DFT results

r2SCAN gives the cesium platinum uranium oxide Cs2PtU3O12 (space group R-3m) a conduction-band effective mass of 19.00 m0.